## reaction AlH3(N(CH3)3)* → AlH3* + N(CH3)3* on Al/Co-terminated CoAl(110) precovered with 3.3 CH2CHCH2 per nm², surface cell area 0.91 nm²
harmonic transition-state theory on r2SCAN+rVV10//rev-vdW-DF2 results
remark: the same calculation in rev-vdW-DF2 missed its lab check on clean surfaces' barriers; only an estimate, as no saddle converged; the slab's lower magnetic state isn't used; may be too fast, as any rise to the separated fragments isn't counted
log10 of the forward rate constant in s⁻¹ (200 °C): 8.1
log10 of the forward rate constant in s⁻¹ (300 °C): 9.1
log10 of the forward rate constant in s⁻¹ (400 °C): 9.7
log10 of the reaction probability per collision from the gas (300 °C, if the layer doesn't block it): 0.0

## CH3CH(CH3)OH* dissociation to CH3CH(CH3)O* + H* on F/Rh(111) with 9.9 F atoms/nm², surface cell area 1.01 nm²
harmonic transition-state theory on RPBE//rev-vdW-DF2 results
remark: may be too fast, as any rise to the separated fragments isn't counted
log10 of the forward rate constant in s⁻¹ (200 °C): -1.8
log10 of the forward rate constant in s⁻¹ (300 °C): 1.0
log10 of the forward rate constant in s⁻¹ (400 °C): 3.0

## reaction Sc(CH3)Cp2* → ScCp2* + CH3* on Al/Sc-terminated Al3Sc(111)
harmonic transition-state theory on r2SCAN+rVV10//rev-vdW-DF2 results
remark: the same calculation in rev-vdW-DF2 missed its lab check on barriers; an adsorbate's ring lies on the surface, and has nearly left its metal
log10 of the forward rate constant in s⁻¹ (200 °C): 10.7
log10 of the forward rate constant in s⁻¹ (300 °C): 11.2
log10 of the forward rate constant in s⁻¹ (400 °C): 11.5

## SiI2(CH3)2(a) → SiI2CH3(a) + CH3(a) on the copper (111) surface
harmonic transition-state theory on r2SCAN+rVV10//rev-vdW-DF2 results
remark: the same calculation in rev-vdW-DF2 missed its lab check on barriers; the path may rise further; only an estimate, as no saddle converged; further bonds break past the saddle
log10 of the forward rate constant in s⁻¹ (200 °C): 4.0
log10 of the forward rate constant in s⁻¹ (300 °C): 5.7
log10 of the forward rate constant in s⁻¹ (400 °C): 7.0
log10 of the reaction probability per collision from the gas (300 °C): -2.8